At the r²SCAN with semicore states level, a Zn atom (bonded to 4 O at 1.92 to 2.11 Å) in amorphous indium zinc oxide with an atomic In:Zn ratio of 1:1 (defect-free quenched configuration #7) (remark: such values missed their lab check; a learned potential made the glass) shows a ⁶⁷Zn NMR quadrupolar coupling parameter C_Q of 25.8 MHz.

According to LAK on r²SCAN geometries, a Zn atom (bonded to 4 O at 1.93 to 2.02 Å) (the higher in coupling of 2 such) in amorphous phase of In-Ga-Zn-O with 1:3:6 cation stoichiometry (defect-free quenched configuration #7) (remark: such values missed their lab check; a learned potential made the glass) has a ⁶⁷Zn NMR quadrupolar coupling parameter C_Q of 16.9 MHz.

At the r²SCAN with semicore states level, a Zn atom (bonded to 4 O at 1.97 to 2.00 Å) in amorphous indium zinc oxide with an atomic In:Zn ratio of 1:2 (defect-free quenched configuration #5) (remark: such values missed their lab check; a learned potential made the glass) shows a ⁶⁷Zn NMR quadrupolar coupling parameter C_Q of 17.3 MHz.

According to HSE06 on r²SCAN geometries, a Zn atom (bonded to 4 O; 3.87 Å from the defect) at interstitial H (charge -1; as a hydroxyl; nearest metals Zn at 2.4 Å, Zn at 2.4 Å, Zn at 2.4 Å, Zn at 2.6 Å and Zn at 2.7 Å) in amorphous indium zinc oxide with an atomic In:Zn ratio of 1:5 (remark: such values missed their lab check; a learned potential made the glass; metals trap two of the electrons, and in HSE06 such forms are almost never as stable as charge +1; includes a lasting rearrangement of the glass) has a ⁶⁷Zn NMR quadrupolar coupling parameter C_Q of 21.2 MHz.

According to HSE06 on r²SCAN geometries, a Zn atom (bonded to 4 O; 2.45 Å from the defect) at interstitial H (charge +1; as a hydroxyl; nearest metals Zn at 2.4 Å, Zn at 2.4 Å, Zn at 2.4 Å, Zn at 2.6 Å and In at 2.7 Å) in amorphous phase of In-Ga-Zn-O with 1:1:4 cation stoichiometry (remark: such values missed their lab check; a learned potential made the glass; includes a lasting rearrangement of the glass) has a ⁶⁷Zn NMR quadrupolar coupling parameter C_Q of 16.7 MHz.

At the LAK on r²SCAN geometries level, a Zn atom (bonded to 3 O; 2.12 Å from the defect) at an O vacancy holding one H (charge +1; as H on metal; the missing O was bonded to 4 Zn; nearest metals Zn at 1.7 Å, Zn at 1.9 Å, Zn at 2.1 Å, Zn at 2.4 Å and Zn at 3.4 Å) in amorphous Ga-Zn oxide (Ga:Zn = 1:2) (remark: such values missed their lab check; a learned potential made the glass) shows a ⁶⁷Zn NMR quadrupolar coupling parameter C_Q of 46.6 MHz.

At the HSE06 on r²SCAN geometries level, a Zn atom (bonded to 4 O; 3.26 Å from the defect) at an O vacancy (charge 0; the missing O was bonded to 2 In, 1 Ga and 1 Zn; nearest metals In at 2.3 Å, In at 2.4 Å, Zn at 2.5 Å, Ga at 3.0 Å and Zn at 3.2 Å) in amorphous phase of In-Ga-Zn-O with 2:1:3 cation stoichiometry (remark: such values missed their lab check; a learned potential made the glass; the sign means little, as η is near 1) shows a ⁶⁷Zn NMR quadrupolar coupling parameter C_Q of -29.4 MHz.

At the LAK on r²SCAN geometries level, a Zn atom (bonded to 4 O; 3.98 Å from the defect) at an O vacancy (charge +2; the missing O was bonded to 3 Ga; nearest metals Ga at 1.9 Å, Ga at 1.9 Å, Ga at 2.1 Å, Ga at 3.2 Å and Zn at 3.5 Å) in amorphous gallium zinc oxide with an atomic Ga:Zn ratio of 2:1 (remark: such values missed their lab check; a learned potential made the glass; includes a lasting rearrangement of the glass) shows a ⁶⁷Zn NMR quadrupolar coupling parameter C_Q of -12.5 MHz.

According to r²SCAN, a Zn atom (bonded to 4 O; to 5 O without the defect; 1.99 Å from the defect) at an O vacancy with two H 2.2 and 4.7 Å away (charge +2; as one H on metal and a hydroxyl; the missing O was bonded to 2 In, 1 Ga and 1 Zn; the metals nearest to the vacant site are Zn at 2.0 Å, Ga at 2.1 Å, In at 2.5 Å, In at 2.9 Å and Ga at 3.2 Å) in amorphous phase of In-Ga-Zn-O with 1:2:1 cation stoichiometry (remark: such values missed their lab check; a learned potential made the glass) has a ⁶⁷Zn NMR quadrupolar coupling parameter C_Q of -14.3 MHz and an EFG asymmetry parameter η of 0.69.

At the r²SCAN level, a Zn atom (bonded to 4 O; 3.79 Å from the defect) at an O vacancy (charge +2; the missing O was bonded to 4 Zn; nearest metals Zn at 2.2 Å, Zn at 2.5 Å, Zn at 2.6 Å, Ga at 3.3 Å and Ga at 3.6 Å) in amorphous phase of In-Ga-Zn-O with 1:1:2 cation stoichiometry (remark: such values missed their lab check; a learned potential made the glass) shows a ⁶⁷Zn NMR quadrupolar coupling parameter C_Q of 21.7 MHz and an EFG asymmetry parameter η of 0.49.

According to LAK on r²SCAN geometries, a Zn atom (bonded to 4 O at 1.95 to 1.97 Å) in amorphous phase of In-Ga-Zn-O with 3:2:1 cation stoichiometry (defect-free quenched configuration #3) (remark: such values missed their lab check; a learned potential made the glass; the sign means little, as η is near 1) has a ⁶⁷Zn NMR quadrupolar coupling parameter C_Q of 9.8 MHz.

At the LAK on r²SCAN geometries level, a Zn atom (bonded to 4 O; 3.53 Å from the defect) at interstitial H (charge +1; as a hydroxyl; nearest metals Ga at 2.4 Å, Ga at 2.4 Å, Zn at 2.5 Å, Zn at 2.6 Å and Zn at 2.9 Å) in amorphous Ga-Zn oxide (Ga:Zn = 1:1) (remark: such values missed their lab check; a learned potential made the glass) shows a ⁶⁷Zn NMR quadrupolar coupling parameter C_Q of -19.5 MHz.